crystal & case & theory & remark & projected weight of the lowest-energy conduction band state on layer 3 from the bottom [%] & projected weight of the lowest-energy conduction band state on layer 4 from the bottom [%] & projected weight of the lowest-energy conduction band state on layer 5 from the bottom [%] & projected weight of the lowest-energy conduction band state on layer 6 from the bottom [%] & projected weight of the lowest-energy conduction band state on layer 7 from the bottom [%] & projected weight of the lowest-energy conduction band state on layer 8 from the bottom [%] \\
\hline
an 8-layer stack of WSe2 in AbA BcB CaC AbA BcB CaC AbA BcB stacking & sites lettered from the bottom, anions in capitals & rev-vdW-DF2 with spin-orbit coupling & not checked against measurements & 24 & 9 & 2 & 0.00 & 0.00 & 0.00 \\